DFT results

Sr7Co6O19 in No. 13 by r²SCAN -> bulk modulus B 117 GPa
Sc4ZnAl3 in No. 166 by r²SCAN -> bulk modulus B 82 GPa
LiMo3O8 in No. 12 by r²SCAN -> bulk modulus B 40 GPa
Y2V3O9 in P21 by r2SCAN+U -> bulk modulus B 162 GPa
Zr2NiGe2 in C2/m by LDA -> bulk modulus B 164 GPa
BiCu2O4 in No. 88 by r²SCAN -> bulk modulus B 157 GPa
Ag4Cd3Zn in No. 123 by r²SCAN -> bulk modulus B 91 GPa
Tb2Pd5Ge2 in No. 12 by r²SCAN -> bulk modulus B 119 GPa